Computed values

[hybrid DFT (HSE06)] periclase (MgO), Mg-site Li neighboring a Mg vacancy defect (Li_Mg–Vac_Mg), charge 0, spin 1/2, about C2v symmetry, nucleus: O with 1 O at 1.33 Å, 1 Li at 2.07 Å and 2 Mg at 2.32 Å, with the most spin, mean of 2 alike (remark: the sign means little, as η is near 1): ¹⁷O quadrupole coupling constant = 15.3 MHz, quadrupolar asymmetry parameter ηQ = 0.95
[PBEsol on HSE06 geometries] monoclinic HfO2 in #14, Hf-site Ta neighboring Hf-site Y (Ta_Hf–Y_Hf), charge -1, spin 1/2, about C1 symmetry, nucleus: O with 3 Hf at 2.11 to 2.28 Å and 1 Ta at 2.21 Å, 2.21 Å from the atom with the most spin (remark: the sign means little, as η is near 1): ¹⁷O quadrupole coupling constant = -1.24 MHz
[PBEsol on HSE06 geometries] zircon-type HfSiO4, O-site F neighboring an O vacancy defect (F_O–Vac_O), charge -2, spin 1/2, about Cs symmetry, nucleus: O with 1 Si at 1.75 Å and 2 Hf at 2.08 to 2.20 Å, 3.91 Å from the atom with the most spin, mean of 2 alike (remark: the sign means little, as η is near 1): ¹⁷O quadrupole coupling constant = -2.81 MHz
[r2SCAN on HSE06 geometries] cubic In2O3, O-site C neighboring In-site Sn (C_O–Sn_In), charge 0, spin 1/2, on the In site with 6 O at a mean 2.18 Å, about C1 symmetry, nucleus: O with 4 In at 2.16 to 2.21 Å, 2.91 Å from the atom with the most spin: ¹⁷O quadrupole coupling constant = 1.00 MHz, integrated spin magnetization in the atom's Voronoi volume = 0.048 electrons
[r2SCAN on HSE06 geometries] sapphire (Al2O3), Al-site Ga neighboring Al-site Mg (Ga_Al–Mg_Al), charge +1, spin 1, about C1 symmetry, nucleus: O with 3 Al at 1.88 to 2.06 Å and 1 Mg at 2.34 Å, with the most spin: ¹⁷O quadrupole coupling constant = -9.69 MHz, integrated spin magnetization in the atom's Voronoi volume = 0.603 electrons
[r2SCAN on HSE06 geometries] hexagonal BN, N-site O neighboring N-site O (O_N–O_N), at the measured lattice, charge -1, spin 1/2, about C1 symmetry, nucleus: O with 2 B at 1.37 Å, part of the defect, 2.56 Å from the atom with the most spin (remark: the sign means little, as η is near 1): ¹⁷O quadrupole coupling constant = -5.27 MHz
[hybrid DFT (HSE06)] wurtzite ZnO in P63mc, Tc on Zn's site, charge +2, spin 1/2, about Cs symmetry, nucleus: O with 3 Zn at 1.95 to 1.97 Å and 1 Tc at 2.15 Å, 2.15 Å from the atom with the most spin (remark: the ground state is unsure): ¹⁷O quadrupole coupling constant = 0.67 MHz, quadrupolar asymmetry parameter ηQ = 0.89, integrated spin magnetization in the atom's Voronoi volume = 0.011 electrons, local p-channel spin population (PAW-sphere projection) = -0.001 electrons
[r2SCAN on HSE06 geometries] bixbyite Y2O3, Y-site Ni (Ni_Y), charge -2, spin 1/2, on the Y site with 6 O at a mean 2.28 Å, about C1 symmetry, nucleus: O with 1 Ni at 2.01 Å and 3 Y at 2.22 to 2.31 Å, 2.01 Å from the atom with the most spin: ¹⁷O quadrupole coupling constant = -2.24 MHz, integrated spin magnetization in the atom's Voronoi volume = 0.011 electrons